Simulation summary

When an In atom (bonded to 6 O; 3.02 Å from the defect) at interstitial H (charge -1; as H on metal; nearest metals In at 1.9 Å, In at 2.0 Å, In at 2.8 Å, In at 3.0 Å and In at 3.3 Å) in amorphous In2O3 is calculated with DFT-r2SCAN (remark: such values missed their lab check, which had only other elements; a learned potential made the glass; usually not the lowest form at this charge), the C_Q (e²qQ/h) of ¹¹⁵In is -265 MHz and the EFG asymmetry parameter η is 0.65.
When an In atom (bonded to 6 O; 3.74 Å from the defect) at an O vacancy (charge +2; the missing O was bonded to 2 In and 2 Ga; nearest metals Ga at 2.4 Å, In at 2.5 Å, Ga at 2.6 Å, In at 2.9 Å and In at 3.6 Å) in amorphous In-Ga-Zn oxide (In:Ga:Zn = 2:3:1) is calculated with HSE06 on r²SCAN geometries (remark: such values missed their lab check, which had only other elements; a learned potential made the glass; the sign means little, as η is near 1), the C_Q (e²qQ/h) of ¹¹⁵In is 308 MHz.
We ran DFT-r2SCAN on an In atom (bonded to 5 O; 3.53 Å from the defect) at an O vacancy holding two H (charge 0; as two H on metals; the missing O was bonded to 4 In; nearest metals In at 2.2 Å, In at 2.2 Å, In at 2.2 Å, In at 2.4 Å and In at 3.7 Å) in a-InGaO (In:Ga = 3:1) (remark: such values missed their lab check, which had only other elements; a learned potential made the glass) and found that its C_Q (e²qQ/h) of ¹¹⁵In is 298 MHz and its EFG asymmetry parameter η is 0.58.
We ran r²SCAN with semicore states on an In atom (bonded to 6 O at 2.08 to 2.47 Å) in a-InGaO (In:Ga = 2:1) (non-defective cell, melt-quench realization 4) (remark: such values missed their lab check, which had only other elements; a learned potential made the glass; the sign means little, as η is near 1) and found that its C_Q (e²qQ/h) of ¹¹⁵In is 303 MHz.
When an In atom (neighbours O at 2.12, 2.14, 2.18 and 2.20 Å; H at 1.84 Å; nearest metal Zn at 3.24 Å; 1.84 Å from the defect) at an O vacancy holding two H (charge 0; as two H on metals; the missing O was bonded to 3 In and 1 Zn; nearest metals Zn at 2.3 Å, In at 2.3 Å, In at 2.4 Å, In at 2.5 Å and In at 3.0 Å) in amorphous In-Ga-Zn-O (In:Ga:Zn = 1:3:6) is calculated with LAK on r²SCAN geometries (remark: such values missed their lab check, which had only other elements; a learned potential made the glass), the C_Q (e²qQ/h) of ¹¹⁵In is -201 MHz and the EFG asymmetry parameter η is 0.69.
We ran HSE06 on r²SCAN geometries on an In atom (bonded to 4 O; to 5 O without the defect; 2.44 Å from the defect) at an O vacancy (charge +2; the missing O was bonded to 1 In and 3 Zn; nearest metals Zn at 2.3 Å, In at 2.4 Å, Zn at 2.8 Å, Zn at 2.9 Å and Zn at 3.0 Å) in a-InZnO (In:Zn = 1:2) (remark: such values missed their lab check, which had only other elements; a learned potential made the glass) and found that its C_Q (e²qQ/h) of ¹¹⁵In is 186 MHz.
When an In atom (bonded to 5 O; 3.88 Å from the defect) at an O vacancy (charge 0; the missing O was bonded to 3 In; nearest metals In at 1.5 Å, In at 1.9 Å, In at 2.7 Å, In at 2.8 Å and Zn at 2.9 Å) in a-InZnO (In:Zn = 5:1) is calculated with DFT-r2SCAN (remark: such values missed their lab check, which had only other elements; a learned potential made the glass), the C_Q (e²qQ/h) of ¹¹⁵In is 199 MHz and the EFG asymmetry parameter η is 0.60.
We ran LAK on r²SCAN geometries on an In atom (bonded to 5 O at 2.06 to 2.30 Å) in a-InZnO (In:Zn = 2:1) (non-defective cell, melt-quench realization 7) (remark: such values missed their lab check, which had only other elements; a learned potential made the glass) and found that its C_Q (e²qQ/h) of ¹¹⁵In is 213 MHz.
We ran r²SCAN with semicore states on an In atom (bonded to 6 O at 2.10 to 2.47 Å) in amorphous In-Ga-Zn oxide (In:Ga:Zn = 1:4:1) (defect-free, quenched sample 8) (remark: such values missed their lab check, which had only other elements; a learned potential made the glass) and found that its C_Q (e²qQ/h) of ¹¹⁵In is 179 MHz.
When an In atom (bonded to 5 O; to 4 O without the defect; 2.91 Å from the defect) at interstitial H (charge -1; as a hydroxyl; nearest metals Zn at 2.4 Å, Zn at 2.4 Å, In at 2.6 Å, Zn at 2.7 Å and In at 2.9 Å) in a-InZnO (In:Zn = 1:5) is calculated with LAK on r²SCAN geometries (remark: such values missed their lab check, which had only other elements; a learned potential made the glass; it may ionize in a larger cell; metals trap two of the electrons, and in HSE06 such forms are almost never as stable as charge +1; the sign means little, as η is near 1), the C_Q (e²qQ/h) of ¹¹⁵In is 244 MHz.
When an In atom (bonded to 5 O and 1 H; to 5 O without the defect; 2.03 Å from the defect) at interstitial H (charge -1; as H on metal; nearest metals In at 1.8 Å, In at 2.0 Å, Ga at 3.2 Å, Zn at 3.3 Å and Ga at 3.5 Å) in amorphous In-Ga-Zn-O (In:Ga:Zn = 3:1:1) is calculated with HSE06 on r²SCAN geometries (remark: such values missed their lab check, which had only other elements; a learned potential made the glass; usually not the lowest form at this charge), the C_Q (e²qQ/h) of ¹¹⁵In is -115 MHz.
We ran LAK on r²SCAN geometries on an In atom (bonded to 6 O at 2.16 to 2.24 Å) in a-InGaO (In:Ga = 1:1) (non-defective cell, melt-quench realization 6) (remark: such values missed their lab check, which had only other elements; a learned potential made the glass; the sign means little, as η is near 1) and found that its C_Q (e²qQ/h) of ¹¹⁵In is -82 MHz.
We ran LAK on r²SCAN geometries on an In atom (bonded to 6 O; to 5 O without the defect; 2.70 Å from the defect) at interstitial H (charge -1; as a hydroxyl; nearest metals Zn at 2.4 Å, Zn at 2.5 Å, In at 2.7 Å, In at 3.0 Å and Zn at 3.1 Å) in amorphous In-Ga-Zn-O (In:Ga:Zn = 5:1:3) (remark: such values missed their lab check, which had only other elements; a learned potential made the glass; it may ionize in a larger cell; metals trap two of the electrons, and in HSE06 such forms are almost never as stable as charge +1) and found that its C_Q (e²qQ/h) of ¹¹⁵In is -109 MHz.
We ran LAK on r²SCAN geometries on an In atom (bonded to 5 O; 3.14 Å from the defect) at an O vacancy (charge +2; the missing O was bonded to 3 In; nearest metals In at 2.3 Å, In at 2.5 Å, In at 2.8 Å, In at 3.0 Å and In at 3.1 Å) in amorphous In-Ga-Zn oxide (In:Ga:Zn = 4:1:1) (remark: such values missed their lab check, which had only other elements; a learned potential made the glass) and found that its C_Q (e²qQ/h) of ¹¹⁵In is 291 MHz.
We ran HSE06 on r²SCAN geometries on an In atom (bonded to 6 O; 3.16 Å from the defect) at interstitial H (charge -1; as H on metal; nearest metals In at 1.8 Å, Ga at 1.9 Å, Ga at 2.7 Å, Ga at 3.2 Å and In at 3.2 Å) in amorphous In-Ga-Zn-O (In:Ga:Zn = 2:1:1) (remark: such values missed their lab check, which had only other elements; a learned potential made the glass; the structure isn't a minimum in HSE06; usually not the lowest form at this charge; includes a lasting rearrangement of the glass) and found that its C_Q (e²qQ/h) of ¹¹⁵In is 82 MHz.
When an In atom (bonded to 5 O and 1 H; to 5 O without the defect; 1.96 Å from the defect) at an O vacancy holding one H (charge -1; as H on metal; the missing O was bonded to 1 In and 2 Zn; nearest metals Zn at 1.8 Å, In at 1.9 Å, Zn at 1.9 Å, In at 3.1 Å and Ga at 3.5 Å) in amorphous In-Ga-Zn-O (In:Ga:Zn = 3:1:2) is calculated with HSE06 on r²SCAN geometries (remark: such values missed their lab check, which had only other elements; a learned potential made the glass; it may ionize in a larger cell; metals trap two of the electrons, and in HSE06 such forms are almost never as stable as charge +1), the C_Q (e²qQ/h) of ¹¹⁵In is 135 MHz.
We ran HSE06 on r²SCAN geometries on an In atom (bonded to 5 O; 3.89 Å from the defect) at an O vacancy (charge +2; the missing O was bonded to 4 In; nearest metals In at 2.2 Å, In at 2.4 Å, In at 2.7 Å, In at 2.8 Å and In at 3.5 Å) in amorphous In-Ga-Zn-O (In:Ga:Zn = 10:1:1) (remark: such values missed their lab check, which had only other elements; a learned potential made the glass) and found that its C_Q (e²qQ/h) of ¹¹⁵In is 239 MHz.
When an In atom (bonded to 4 O; to 5 O without the defect; 2.39 Å from the defect) at an O vacancy (charge +2; the missing O was bonded to 3 In and 1 Zn; nearest metals Zn at 2.1 Å, In at 2.2 Å, In at 2.4 Å, In at 2.6 Å and In at 3.5 Å) in amorphous In-Ga-Zn oxide (In:Ga:Zn = 2:1:3) is calculated with LAK on r²SCAN geometries (remark: such values missed their lab check, which had only other elements; a learned potential made the glass; includes a lasting rearrangement of the glass), the C_Q (e²qQ/h) of ¹¹⁵In is 210 MHz.
We ran LAK on r²SCAN geometries on an In atom (bonded to 6 O at 2.05 to 2.55 Å) in a-InGaO (In:Ga = 1:5) (non-defective cell, melt-quench realization 3) (remark: such values missed their lab check, which had only other elements; a learned potential made the glass) and found that its C_Q (e²qQ/h) of ¹¹⁵In is 250 MHz.
When an In atom (bonded to 5 O; to 6 O without the defect; 3.81 Å from the defect) at interstitial H (charge -1; as a hydroxyl; nearest metals Ga at 2.3 Å, Zn at 2.6 Å, In at 2.7 Å, Ga at 2.7 Å and Ga at 3.0 Å) in amorphous In-Ga-Zn-O (In:Ga:Zn = 3:2:1) is calculated with DFT-r2SCAN (remark: such values missed their lab check, which had only other elements; a learned potential made the glass; it may ionize in a larger cell; metals trap two of the electrons, and in HSE06 such forms are almost never as stable as charge +1), the C_Q (e²qQ/h) of ¹¹⁵In is 131 MHz and the EFG asymmetry parameter η is 0.76.
We ran LAK on r²SCAN geometries on an In atom (bonded to 5 O at 2.13 to 2.33 Å) in amorphous In-Ga-Zn-O (In:Ga:Zn = 5:1:6) (non-defective cell, melt-quench realization 5) (remark: such values missed their lab check, which had only other elements; a learned potential made the glass) and found that its C_Q (e²qQ/h) of ¹¹⁵In is -122 MHz.